the gas-phase ligand exchange Ta((CH3)3CN)(N(CH3)2)3 + SiH2I2 → Ta((CH3)3CN)(N(CH3)2)2I + SiH2IN(CH3)2 was studied in r2SCAN-D4//ωB97X-D3(BJ) (remark: not checked against measurements), where its reaction enthalpy at 298 K equals -84.0 kJ/mol.
Within CCSD(T)//PBE0-D3(BJ), the gas-phase reaction IrI3 + NH3 → IrI2(NH2) + HI (remark: not checked against measurements; a ground state's spin is unsure; the program warned about an electronic state) is found to have a reaction enthalpy at 298 K of 40.2 kJ/mol.
Within r2SCAN-D4//ωB97X-D3(BJ), the gas-phase reaction WCl₅ + HBr → WBrCl₄ + HCl (remark: the same calculation in ωB97M-V missed its lab check on transition metals' reaction enthalpies; strong spin-orbit coupling is left out) is found to have a reaction enthalpy at 298 K of -3.3 kJ/mol.
Within PBE0-D3(BJ)//ωB97X-D3(BJ), the gas-phase ligand exchange Ga(C2H5)3 + SiCl(CH3)3 → Ga(C2H5)2Cl + Si(CH2CH3)(CH3)3 (remark: not checked against measurements) is found to have a reaction enthalpy at 298 K of -45.0 kJ/mol.
Within ωB97M-V//ωB97X-D3(BJ), the gas-phase protolysis Pt(CH3)(cod)(OH) + H2O → Pt(cod)(OH)2 + CH4 (cod: 1,5-cyclooctadiene) (remark: this method missed its lab check on transition metals' reaction enthalpies) is found to have a reaction enthalpy at 298 K of -8.1 kJ/mol, a Gibbs energy of reaction at 100 °C and 1 bar of -2.7 kJ/mol, a Gibbs energy of reaction at 200 °C and 1 bar of -1.3 kJ/mol, a Gibbs energy of reaction at 300 °C and 1 bar of 0.1 kJ/mol and a Gibbs energy of reaction at 400 °C and 1 bar of 1.6 kJ/mol.
Within r2SCAN-D4//ωB97X-D3(BJ), the gas-phase protolysis Ir(EtCp)(CO)2 + HCl → IrCl(CO)2 + EtCpH (EtCpH: 1-ethylcyclopentadiene) (remark: the same calculation in ωB97M-V missed its lab check on transition metals' reaction enthalpies) is found to have a reaction enthalpy at 298 K of 85.2 kJ/mol.
Within CCSD(T)//PBE0-D3(BJ), the gas-phase reaction CH3CH2NH2 → CH2NH2 + CH3 (remark: not checked against measurements) is found to have a reaction enthalpy at 298 K of 342.9 kJ/mol.
the formation of RhF₅ and GeH₃F from RhF₆ and GeH₃ via gas-phase abstraction was studied in PW6B95-D3(BJ)//ωB97X-D3(BJ) (remark: the same calculation in ωB97M-V missed its lab check on transition metals' reaction enthalpies), where its reaction enthalpy at 298 K equals -356.3 kJ/mol.
gas-phase ligand exchange between BBr₂CH₃ and Al(CH₃)₃ to form BBr(CH₃)₂ and Al(CH₃)₂Br was studied in CCSD(T)//ωB97X-D3(BJ) (remark: not checked against measurements), where its reaction enthalpy at 298 K equals -106.8 kJ/mol.
the gas-phase abstraction Rh(EtCp)(CO)2 + H → Rh(cyclo[C(CH2CH2)CHCHCHCH])(CO)2 + H2 was studied in PW6B95-D3(BJ)//ωB97X-D3(BJ) (remark: the same calculation in ωB97M-V missed its lab check on transition metals' reaction enthalpies), where its reaction enthalpy at 298 K equals -10.3 kJ/mol.
Within optB88-vdW//PBE0-D3(BJ), the gas-phase reaction CHCCHCCO → CHCCCCO + H is found to have a reaction enthalpy at 298 K of 317.7 kJ/mol.
gas-phase ligand exchange between MoH(O)₂Cl and SiH₄ to form MoH₂(O)₂ and SiH₃Cl was studied in PW6B95-D3(BJ)//ωB97X-D3(BJ) (remark: not checked against measurements), where its reaction enthalpy at 298 K equals 66.7 kJ/mol.